Calculated properties

GGA-PBEsol gives TaNb2VO10 (#8) (remark: doubtful) an electron effective mass of 0.64 m_0. GGA-PBEsol predicts that Co2MnGa (#221) has a density of states within about 0.4 eV of the Fermi energy of 0.693 states/eV per atom, a spin polarization near the Fermi level of 56.39 %, a largest on-site spin moment of 2.523 Bohr magnetons and an energy per atom referenced to the Fm-3m atomic arrangement of 55.01 meV/atom. Measurements on Co2MnGa (L21, Fm-3m) find an ordered moment of 3 μB (for Mn).